formula, symmetry, case, functional, remark, result
tetragonal Ta3B2, "P4/mbm, tetragonal", r2SCAN-relaxed structure, r2SCAN + spin-orbit coupling + Boltzmann transport with a constant mean free path, not checked against measurements, "transverse orbital magnetoresistance Δρ/ρ (averaged over three axes, with field times mean free path at 100 T nm) 1.4 %; transverse orbital magnetoresistance Δρ/ρ (averaged over three axes, with field times mean free path at 1000 T nm) 35 %; longitudinal orbital magnetoresistance Δρ/ρ (averaged over three axes, with field times mean free path at 100 T nm) 0.38 %; longitudinal orbital magnetoresistance Δρ/ρ (averaged over three axes, with field times mean free path at 1000 T nm) 6.2 %"
wurtzite Al0.67Sc0.33N with O on 12.5% of the anion sites and compensating vacancies on 4.17% of the cation sites, -, "stress-free, one quasi-random Al30Sc16N42O6 cell, lowest unconstrained path found for polarization reversal in 48 formula units", DFT (PBEsol), not checked against measurements, switching barrier 63.8 meV per formula unit
2H-MoS2, -, "S-site Bi (Bi_S), each chemical potential set to the energy per atom of the pure element", rev-vdW-DF2 with HSE06 band edges, not converged with the cell's size; not checked against measurements, formation energy with Fermi level in mid gap 2.19 eV; most stable charge with Fermi level in mid gap -1 e
α-quartz SiO2, P3221, "vacancy of Si, net spin 1 μB at charge -3 and 0 μB at charge -4, in a metastable form at charge -4", hybrid DFT (HSE06), an unsure charge correction, transition level above valence band (-3/-4) 5.61 eV; transition level below conduction band (-3/-4) 2.21 eV
"W (110), bare", -, "reaction Ta(NMe2)5 → Ta(NMe2)4* + NMe2* (Ta(NMe2)5 = pentakis(dimethylamido)tantalum) at a full inhibitor layer of bis(dimethylamino)dimethylsilane (bound by SiMe2(NMe2)2 → SiC4H12N* + C2H6N*; 1.3 per nm²), 1.48 nm² supercell", r2SCAN+rVV10, "not checked against measurements; the inhibitors move aside, over an unknown barrier", "transition-state energy (relative to the separated reactants) 2.27 eV; activation barrier (from the adsorbed state) 3.01 eV; shift of the transition-state energy by the inhibitor (inhibited less uninhibited surface, each at its best site) 4.81 eV"
chlorine substituting for oxygen in amorphous indium gallium zinc oxide (In:Ga:Zn = 2:2:1), -, "3-fold O site, pre-defect bonds to In of 2.04/2.06/2.07 Å", HISS, a learned potential made the glass; not checked against measurements; one site in one model, transition level below conduction band (+1/-1) -0.26 eV
coincidence interface of tetragonal MoSi2(110) with Si-terminated 3C-SiC(111), -, "commensurate 4:9 interface supercell, rotated 0.1°, SiC strained -2%/-2.3%", r2SCAN+rVV10, not checked against measurements; an idealized interface, "work of cleaving inside the MoSi2, leaving its interfacial layer attached 4.60 J/m²"
"hydroxylated MgO(111), with 13.1 bridging OH per nm²", -, "surface O atom (bonded to 2 H; accepting 2 H bonds from O, donating an H bond to F; 2.3 Å above the adsorbate-free surface's top heavy atom) beside reacted HF (split into F (on Mg) and H2O (with OH from the slab, with no bond to the surface)), coverage 1.09 per nm²", r2SCAN+rVV10, other products may be lower, shortest bond length O-H 0.96 Å; longest bond length O-H 0.98 Å; shortest hydrogen-bond length from H to its acceptor (accepted from O) 2.24 Å; hydrogen-bond length from H to its acceptor (donated to F) 1.69 Å
amorphous InGaZnO4, -, "O atom (neighbours Ga at 1.98 Å (which has 5 O), Zn at 2.01 Å (3 O), In at 2.23 Å (6 O), In at 2.23 Å (6 O); 3.23 Å from the defect) at an O vacancy (charge +1; the missing O was bonded to 1 Ga and 3 Zn; nearest metals Zn at 1.8 Å, Zn at 1.9 Å, Zn at 2.6 Å, Ga at 3.0 Å and In at 3.4 Å)", DFT (r2SCAN), a learned potential made the glass; this form is never the stable one in HSE06, net s spin on the atom (in its PAW sphere) 0.002 electrons; net p spin on the atom (in its PAW sphere) 0.033 electrons
"Mo (110), bare", -, "reaction Mo(NMe2)4 → C8H23MoN4* + H* (by C-H scission; Mo(NMe2)4 = tetrakis(dimethylamido)molybdenum) at a full inhibitor layer of aniline (bound by aniline → C6H6N* + ½ H2; 2.6 per nm²), less one molecule per cell,, 1.54 nm² supercell", optB88-vdW//r2SCAN+rVV10, not checked against measurements, "transition-state energy (relative to the separated reactants) -0.41 eV; shift of the transition-state energy by the inhibitor (inhibited less uninhibited surface, each at its best site) 3.01 eV; reaction energy (from the separated reactants to the adsorbed products) -1.44 eV"
gaseous YCl3(AsH3)⁻, -, "doublet, anion of: (arsine)trichloroyttrium", ωB97X-D3(BJ), -, Hirshfeld charge on the Y atom 0.23 e; least positive Hirshfeld charge on one Cl atom -0.41 e; most positive Hirshfeld charge on one Cl atom -0.39 e; Hirshfeld charge on the arsine ligand -0.05 e; Hirshfeld spin population on the Y atom 0.69; Hirshfeld spin population on each Cl atom 0.02
bare monoclinic HfO2(001), -, "O atom (bonded to C, and to Hf of the surface) of intact adsorbed acetic acid, coverage 0.95 per nm²", HSE06 ΔSCF on r2SCAN+rVV10 geometries, "not checked against measurements; the surface is metastable, as it has a lower form; at best metastable, as a reacted form is lower; a bond of the surface opens", core-level O 1s binding-energy shift (relative to O bonded to C in gaseous AcOH) -0.95 eV
MoF5 adsorbed on Mo/N-terminated β-Mo2N(001), -, -, detailed balance with unit sticking on RPBE//rev-vdW-DF2, the same calculation in rev-vdW-DF2 missed its lab check on binding energies, log10 of the desorption rate constant in s⁻¹ (200 °C) -21.5; log10 of the desorption rate constant in s⁻¹ (300 °C) -14.4; log10 of the desorption rate constant in s⁻¹ (400 °C) -9.4
dissociation of adsorbed CH3CH2OH into adsorbed CH3CHOH and H on Cu(111), -, -, harmonic transition-state theory on RPBE//rev-vdW-DF2, "the reactant is unbound in this method, so this means little", log10 of the forward rate constant in s⁻¹ (200 °C) -0.8; log10 of the forward rate constant in s⁻¹ (300 °C) 1.5; log10 of the forward rate constant in s⁻¹ (400 °C) 3.2
polar orthorhombic (Pca21) HfO2 with Ba on 9.38% of the cation sites and compensating vacancies on 4.69% of the O sites, -, "stress-free, one quasi-random Hf29Ba3O61 cell, lowest unconstrained path found for polarization reversal in 32 formula units", r2SCAN+rVV10, not checked against measurements; a more distorted form of the stress-free polar phase is lower, switching barrier 4.1 meV per formula unit
SO4²⁻ binding to [Cr(H2O)6]³⁺ in water to give [Cr(SO4)(H2O)5]⁺ with release of H2O, -, "ligand, in any protonation state: sulfate", LC-ωPBE-D3(BJ)/SMD//B3LYP-D4 with no outer waters, the same calculation in ωB97M-V/SMD missed its lab check; the method's mean absolute error on like measurements is 8.8 log units, log10 of the binding constant at 25 °C 18.9